First-principles data

## Ga3PAs2 in Cm, -2% uniaxial strain along [010]
MACE-MPA-0 (machine-learned potential) results
elastic strain energy: 3.033 meV/atom
uniaxial stress (tension positive): -2.147 GPa

## GeScBiTe<sub>4</sub> in I-4m2, tetragonal, +2% uniaxial strain along [001]
PBEsol results
elastic strain energy: 3.923 meV/atom
uniaxial stress (tension positive): 1.946 GPa

## ordered WSe<sub>1.5</sub>S<sub>0.5</sub>, ultrathin sheet, -1% biaxial strain in its plane
GFN1-xTB (tight binding) results
elastic strain energy: 2.497 meV/atom
avg. in-plane σ<sub>2D</sub> (tension > 0): -1.326 N/m

## Pb2TiSnO6 in Pmm2, -1.5% biaxial strain in the (001) plane
SevenNet-l3i5 (machine-learned potential) results
elastic strain energy: 0.233 meV/atom
average in-plane stress (tensile positive): 1.401 GPa

## trigonal Se, -2% biaxial strain in the (0001) plane
PBE+D3(BJ) results
elastic strain energy: 2.242 meV/atom
average in-plane stress (tensile positive): -0.714 GPa

## cubic FeBaO<sub>3</sub>, +0.5% biaxial strain in the (001) plane
MACE-MPA-0 (machine-learned potential) results
elastic strain energy: 0.388 meV/atom
average in-plane stress (tensile positive): 0.945 GPa

## cuprite (Cu<sub>2</sub>O), +1.2% biaxial strain in the (110) plane
rigid-ion Morse (force field) results
elastic strain energy: 0.856 meV/atom
average in-plane stress (tensile positive): 0.910 GPa

## Co4NiSi10 in R-3m, -4.5% biaxial strain in the (10-10) plane
PET-OMat-S (machine-learned potential) results
elastic strain energy: 46.45 meV/atom
average in-plane stress (tensile positive): -12.42 GPa

## HgGeTe<sub>2</sub>, ultrathin sheet, +1.2% biaxial strain in its plane
RPBE results
elastic strain energy: 1.872 meV/atom
avg. in-plane σ<sub>2D</sub> (tension > 0): 0.595 N/m

## 4H-Ge, -1% biaxial strain in the (0001) plane
PBE results
elastic strain energy: 2.362 meV/atom
average in-plane stress (tensile positive): -1.562 GPa

## Ti<sub>2</sub>LaNaO<sub>6</sub> in P4/mmm, tetragonal, -1.6% uniaxial strain along [110]
PET-OMAD-S+D3(BJ) (machine-learned potential) results
elastic strain energy: 2.322 meV/atom
uniaxial stress (tension positive): -4.057 GPa

## GeSe, ultrathin sheet, +3% biaxial strain in its plane
PET-OMAD-S (machine-learned potential) results
elastic strain energy: 12.96 meV/atom
avg. in-plane σ<sub>2D</sub> (tension > 0): 1.565 N/m

## Al<sub>2</sub>FeLa<sub>3</sub>O<sub>9</sub> in P4/mmm, tetragonal, -2% biaxial strain in the (001) plane
MACE-MPA-0 (machine-learned potential) results
elastic strain energy: 10.43 meV/atom
average in-plane stress (tensile positive): -7.564 GPa

## YScO<sub>3</sub> in R3c, rhombohedral, -2.25% uniaxial strain along [0001], other dimensions held
PET-MAD-S 1.6 (machine-learned potential) results
elastic strain energy: 3.941 meV/atom
uniaxial stress (tension positive): -4.450 GPa

## ordered Ga<sub>0.25</sub>Al<sub>0.75</sub>N in Pm, monoclinic, +2.4% uniaxial strain along [100]
PET-OMAD-S (machine-learned potential) results
elastic strain energy: 5.637 meV/atom
uniaxial stress (tension positive): 7.103 GPa

## Ba3Cd2As4 in C2/m, +0.5% biaxial strain in the (100) plane
PBE results
elastic strain energy: 0.354 meV/atom
average in-plane stress (tensile positive): 0.409 GPa

## Co<sub>5</sub>Ru in P2/m, monoclinic, +1% uniaxial strain along [010]
SevenNet-0 (machine-learned potential) results
elastic strain energy: 0.480 meV/atom
uniaxial stress (tension positive): 1.330 GPa

## GeSi<sub>11</sub> in Cm, monoclinic, -2.4% biaxial strain in the (001) plane
r2SCAN results
remark: doubtful
elastic strain energy: 15.12 meV/atom

## ordered In<sub>1.5</sub>Al<sub>1.5</sub>N<sub>2</sub>As in P3m1, trigonal, -1.5% biaxial strain in the (0001) plane
MACE-MPA-0 (machine-learned potential) results
elastic strain energy: 4.004 meV/atom
average in-plane stress (tensile positive): -2.537 GPa

## Ti5Ga4 in P63/mcm, +1% uniaxial strain along [0001]
MACE-MPA-0 (machine-learned potential) results
elastic strain energy: 0.933 meV/atom
uniaxial stress (tension positive): 1.856 GPa

## SnCu<sub>2</sub>Ag in Pmn2<sub>1</sub>, orthorhombic, +1% biaxial strain in the (001) plane, other dimensions held
PBEsol results
remark: doubtful
elastic strain energy: 2.145 meV/atom

## alpha-Si<sub>3</sub>N<sub>4</sub> in P31c, trigonal, -0.75% biaxial strain in the (0001) plane
PBE results
elastic strain energy: 1.862 meV/atom
average in-plane stress (tensile positive): -3.584 GPa

## Ge2As2Te5 in P-3m1, +3% uniaxial strain along [11-20]
rev-vdW-DF2 results
elastic strain energy: 5.143 meV/atom
uniaxial stress (tension positive): 1.980 GPa

## GeHf2O6 in C2, +2.4% biaxial strain in the (100) plane
SevenNet-l3i5 (machine-learned potential) results
elastic strain energy: 2.706 meV/atom
average in-plane stress (tensile positive): 0.904 GPa